TS1 (VO(OH)2-OVO(OH)2 + HF, V–O cleavage, V2O5 cluster model, aq.), 3 further explicit waters, etchant at 1 mol/L, a path on which the metal first binds the new group; at this point: V-F forms; B3LYP-D4/C-PCM; d(V–O) for the bond to the leaving group: 1.795 angstrom; magnitude of the imaginary wavenumber: 89 cm-1; forming V–F bond distance: 2.462 angstrom; attack angle relative to the bond to the leaving group: 79 deg